DFT results

compound, space group, case, theory, remark, result
monoclinic GaB3PAs3, "Cm, monoclinic", -, r²SCAN, -, mh* (harmonic average over directions) 0.232 m0
trigonal NbWS3Te, "P3m1, trigonal", -, rVV10, -, softest optical mode frequency at q = 0 (negative if unstable) 24.74 cm-1
tetragonal MgHgSe2, "I-42d, tetragonal", +1% [001] uniaxial strain, r²SCAN, -, average volume per atom 27.9 A^3/atom
orthorhombic ScMoN3, "Ama2, orthorhombic", biaxially strained by +1.5% in the (100) plane, HSE06, -, softest optical mode frequency at q = 0 (negative if unstable) 104.0 cm-1
orthorhombic Ag2PdS2, "Cmc21, orthorhombic", -, r²SCAN, -, density 6.842 g cm⁻³; ⟨dNN⟩ 2.432 Å; lattice parameter a 3.439 Å; b-axis lattice constant 9.258 Å; c lattice constant 11.78 Å; average distance from the Ag site to its first coordination shell 2.915 Å
FrMnCl3, P63/mmc, -, PBEsol, not the ground state, bulk modulus B0 16 GPa
tetragonal Sr2AuSb, "P4/mmm, tetragonal", -, PBEsol, -, density of states N(E) averaged over approximately EF ± 0.2 eV 0.300 states/eV per atom; average electron speed at the Fermi level 6.510 10⁵ m/s; G_VRH 22.57 GPa; Hill-averaged Young's modulus 57.46 GPa; energy difference ΔE with respect to the Fm-3m phase 76.57 meV atom⁻¹; Poisson's ratio (Voigt–Reuss–Hill average) 0.273
Bi7SbO12, P1, -, LDA, doubtful: it includes the strain energy of another functional's geometry, energy relative to the composition-weighted average of Bi2O3 and Sb2O3 in their Pccn forms -2.047 meV atom⁻¹
tetragonal Cd3ZnSe4, "I-42m, tetragonal", -, LDA, without LO-TO splitting, ω_max(Γ) 219 cm-1
rhombohedral Ba2SrMn2O8, "R-3m, rhombohedral", biaxially strained by +1.5% in the (0001) plane, r2SCAN+rVV10, -, average volume per atom 15.1 A^3/atom
monoclinic KNa2TlBrCl3, "Pm, monoclinic", -, PBEsol+D3(BJ), -, calculated band gap Eg 3.47 eV
trigonal Cd5SnS4Te2, "P3m1, trigonal", using the Cd5ZnS4Te2 cell parameters, r²SCAN, -, ⟨dNN⟩ 2.573 Å; average nearest-neighbor distance at the 4-coordinate Sn site 2.723 Å
CdHg3SSe3, Pm, -, WC, -, calculated band gap Eg 0.00 eV
tetragonal CaMgAg, "I4mm, tetragonal", -, PBEsol, -, average volume per atom 23.7 A^3/atom
Cd3ZnS3Te, P3m1, -, r²SCAN, -, lattice parameter a 4.177 Å; c lattice constant 13.83 Å; density 4.979 g cm⁻³; ⟨dNN⟩ 2.508 Å; shortest Zn–X distance (X in the first shell) 2.328 Å; largest Zn–ligand distance in the first coordination shell 2.490 Å
tetragonal K2NaAgO2, "P-4m2, tetragonal", -, WC, -, average volume per atom 16.8 A^3/atom